{"compound": "AlN(101̄0) with coadsorbed NH₂ and H, one on each first-layer Al and N atom, respectively", "system": "adsorbed product of the step N-AlMe2* + N2H4 → N-AlMe(NHNH2)* + CH4 (earlier: AlMe3 monomer binds at N-H and loses Me as CH4), adsorbate coverage of 1.08 per nm²", "method": "r²SCAN on r²SCAN+rVV10 geometries", "remark": "the product may have lower forms", "adsorbate-induced vacuum level shift relative to the adsorbate-free surface [eV]": 0.03}
{"compound": "GaAs(110) with coadsorbed OH and H, one on each first-layer Ga and As atom, respectively", "system": "adsorbed product of the step O-H* + Si2Cl6 → O-Si(SiCl3)Cl2* + HCl (SiCl3 = trichlorosilyl), adsorbate coverage of 0.74 per nm²", "method": "r²SCAN on r²SCAN+rVV10 geometries", "remark": "the surface is metastable, as it has a lower form; the product may have lower forms", "adsorbate-induced vacuum level shift relative to the adsorbate-free surface [eV]": 0.14}
{"compound": "monoclinic ZrO₂(1̄11) hydroxylated to 4.5 bridged OH groups/nm²", "system": "intact adsorbed NF3, adsorbate coverage of 0.75 per nm²", "method": "r²SCAN on r²SCAN+rVV10 geometries", "remark": "at best metastable, as a reacted form is lower", "adsorbate-induced vacuum level shift relative to the adsorbate-free surface [eV]": -0.06}
{"compound": "amorphous Si2N2O with 1.7 NH2, 3.4 OH and 3.4 NH per nm²", "system": "intact adsorbed HfBr4, coverage 0.85 per nm²", "method": "r²SCAN on r²SCAN+rVV10 geometries", "remark": "one small patch, and a learned potential made the glass; the surface is metastable, as it has a lower form", "adsorbate-induced vacuum level shift relative to the adsorbate-free surface [eV]": 1.19}
{"compound": "bare a-Al₂O₃ surface", "system": "intact adsorbed RuCp2, adsorbate coverage of 0.90 per nm²", "method": "r²SCAN on r²SCAN+rVV10 geometries", "remark": "one small patch, and a learned potential made the glass; a bond of the surface opens", "adsorbate-induced vacuum level shift relative to the adsorbate-free surface [eV]": -2.32}
{"compound": "TiO₂(110) (rutile, clean surface)", "system": "adsorbed product of the step InMe3 → InMe2* + Me*, adsorbate coverage of 0.87 per nm²", "method": "r²SCAN on r²SCAN+rVV10 geometries", "remark": "the product may have lower forms", "adsorbate-induced vacuum level shift relative to the adsorbate-free surface [eV]": -0.87}
{"compound": "wurtzite ZnO(101̄0) hydroxylated to 3.0 terminal and 3.0 bridging OH plus 3.0 adsorbed H₂O per nm²", "system": "adsorbed product of the step O-H* + Hf(NEtMe)4 → O-Hf(NEtMe)3* + HNEtMe, adsorbate coverage of 0.75 per nm²", "method": "r²SCAN on r²SCAN+rVV10 geometries", "remark": "the product may have lower forms", "adsorbate-induced vacuum level shift relative to the adsorbate-free surface [eV]": 0.10}
{"compound": "clean GaN(101̄0)", "system": "intact adsorbed HBr, adsorbate coverage of 1.01 per nm²", "method": "r²SCAN on r²SCAN+rVV10 geometries", "remark": "at best metastable, as a reacted form is lower", "adsorbate-induced vacuum level shift relative to the adsorbate-free surface [eV]": -0.59}